{"formula": "O_i point defect near the interface of a-Al2O3 on a-In3GaZn2O8", "case": "5.6 Å into the amorphous Al2O3 from interface 1, bonded to 1 Al + 1 O at charge 0, bonded to 3 Al at charge -2", "xc": "HSE", "remark": "one site in one model; this method missed its lab check", "0/-2 CTL referenced to the VBM of amorphous In3GaZn2O8 [eV]": 2.05, "E_CBM(a-In3GaZn2O8) − ε(0/-2) [eV]": 0.21, "0/-2 CTL referenced to the VBM of amorphous Al2O3 [eV]": 2.16, "E_CBM(a-Al2O3) − ε(0/-2) [eV]": 3.28}
{"formula": "O vacancy whose neighbors include 2 N in place of 2 O, near the interface of a-HfO2 on a-In3GaZn2O8", "case": "0.1 Å into the amorphous HfO2 from interface 1", "xc": "HISS", "remark": "one site in one model; a metastable level in HSE06; involves a charge at which two N have bonded as N2 or its anion; the defect moves or rebonds away from this site; an unsure charge correction; the same calculation in HSE06 missed its lab check", "+5/+4 CTL referenced to the VBM of amorphous In3GaZn2O8 [eV]": 2.16}